Simulation summary

| formula | symmetry | theory | remark | result |
|---|---|---|---|---|
| Sr₂NbMoO₆ | P4/mmm, tetragonal | DFT (r2SCAN) | - | largest atomic magnetic moment 1.03 μB; saturation magnetisation μ_0M_s 0.00 T; absolute value of the spin polarization at EF 0.0 %; energy advantage of parallel spin alignment over the best alternative arrangement -282.3 meV per magnetic atom |
| K₃PaSe₄ | Cmcm, orthorhombic | r2SCAN+rVV10 | the crystal is unstable | reaction energy for release of solid selenium -0.13 eV per Se atom |
| Mn₃Cl₈ | R3̄m, rhombohedral | r2SCAN+rVV10 | - | crystal density 2.88 g/cm³; crystal binding energy relative to isolated atoms 3.22 eV per atom; total density of states (TDOS) at EF 0.569 per eV per atom |
| SrMn₂Si₂ | I4/mmm, tetragonal | DFT (r2SCAN) | - | crystal density 4.43 g/cm³; crystal binding energy relative to isolated atoms 3.98 eV per atom; total density of states (TDOS) at EF 0.233 per eV per atom |
| NaMn₄O₈ | P4₂/m, tetragonal | hybrid DFT (HSE06) | - | E_f -1.75 eV per atom |
| Li₅BeZnGe₂ | P3m1, trigonal | DFT (r2SCAN) | - | atomic volume 13.4 Å³ per atom |
| ZrTaIr2 | P4/mmm | DFT-PBE | - | net spin moment 0.00 μ_B/atom |
| Ba₂CrTaO₆ | Fm3̄m, cubic | r2SCAN+U | - | crystal density 7.66 g/cm³; energy above the convex hull of competing phases -69 meV/atom |
| Rb2CuMnCl6 | I4/mmm | r2SCAN+rVV10 | - | E_f -1.73 eV per atom |
| KPaF₆ | P3̄1c, trigonal | DFT (r2SCAN) | - | E_f -3.83 eV per atom |
| Al2CrS4 | I4/m | r2SCAN+rVV10 | - | largest atomic magnetic moment 3.45 μB; saturation magnetisation μ_0M_s 0.00 T; energy advantage of parallel spin alignment over the best alternative arrangement -4 meV per magnetic atom |
| Ca3CrSbO3 | P63/m | r2SCAN+rVV10 | - | E_f -2.35 eV per atom |
| Pb2SiO3Cl2 | I4/m | r2SCAN+rVV10 | - | E_f -2.03 eV per atom |
| Li₃Ni₂GaGe₂ | R3m, rhombohedral | the RPA on formation and cohesion (on PBEsol's orbitals) | - | formation energy from exact exchange plus RPA correlation (EXX+RPA) -0.35 eV per atom |
| Mo3Ni2N | P4132 | DFT (r2SCAN) | - | E_f -0.27 eV per atom |
| RbAgTe₂ | I4/mmm, tetragonal | r2SCAN+rVV10 | - | E_f -0.58 eV per atom |